Computed values

Crystal & Space group & Functional & Result \\
\hline
BaInO$_3$ & Pm$\bar{3}$m & MACE-MPA-0 (machine-learned potential) & VRH shear modulus G 43.28 GPa; Young's modulus (Voigt–Reuss–Hill average) 114.1 GPa; second-order elastic constant C$_{11}$ 197.6 GPa; second-order elastic constant C$_{12}$ 57.72 GPa; second-order elastic constant C$_{44}$ 31.07 GPa; ν$_H$ 0.318 \\
ScZn2SbO6 & R3 & DFT (PBEsol) & volume 11.1 Å3/atom \\